First-principles data

evGW0@r2SCAN gives Cl2HgSSb2Se (space group Cm) (+2% biaxial strain in the (100) plane) a calculated band-gap energy of 2.37 eV.

r2SCAN-L gives Cu2H4RbTl (space group F-43m) (on the lattice of RbKCu2H4) a calculated band-gap energy of 1.59 eV.

OFR2 predicts that Al2As4GaSc (space group C2/m) has a calculated band-gap energy of 0.00 eV.

evGW0@r2SCAN predicts that Ba3O5Sn (space group P-43m) (on the lattice of Ba3GeO5) has a calculated band-gap energy of 2.95 eV.

AM05 gives Pb2SSn2Te3 (space group Pmmm) a calculated band-gap energy of 0.00 eV.

rev-vdW-DF2 gives O2W (space group C2/c) a calculated band-gap energy of 0.00 eV.

r2SCAN gives Cd3MgS4 (space group R-3m) a calculated band-gap energy of 1.18 eV.

In the lab, Ge2In2O7 (C2/m) shows a band gap of 4.43 eV. r2SCAN gives thortveitite-type Ge2In2O7 (space group C2/m) a calculated band-gap energy of 2.68 eV.

LDA (VWN) predicts that Br2Ga (space group C2/m) (at 6 GPa) has a calculated band-gap energy of 2.20 eV.

TPSSh predicts that Cu6Se8SnW (space group F-43m) has a calculated band-gap energy of 0.85 eV.

HSE06 predicts that AgLiN2Sn (space group P-4m2) has a calculated band-gap energy of 0.25 eV.

HSE06 predicts that Ga2O6ScY (space group P-3) has a calculated band-gap energy of 4.64 eV.